Calculated properties

## adsorbate-free Co (0001) facet, surface Co atom (bonded to 2 H and 9 Co; 0.1 Å above the adsorbate-free surface's top heavy atom) beside reacted CoCp2 (split into C10H8Co (on Co) and 2 × H (on Co)), surface coverage 1.19 nm⁻²
PBEsol ΔSCF on r²SCAN+rVV10 geometries results
remark: its lab check passed, but had no case like this; its calibration, in a metal, may not carry over; other products may be lower; about the mean of a spin-split line
core-level Co 2p3/2 binding energy (from the Fermi level, calibrated to one measured line): 778.21 eV

## uncovered (111) face of CoSi2 with a terminal silicon–cobalt–silicon trilayer, surface Co atom (bonded to 7 Si, and to C of the adsorbate; 0.4 Å below the adsorbate-free surface's top heavy atom) beside reacted EtCOOH (split into C3H5O (on Co and Si) and OH (on Si)), surface coverage 0.91 nm⁻²
PBEsol ΔSCF on r²SCAN+rVV10 geometries results
remark: its lab check passed, but had no case like this; its calibration, in a metal, may not carry over; other products may be lower
core-level Co 2p3/2 binding energy (from the Fermi level, calibrated to one measured line): 778.95 eV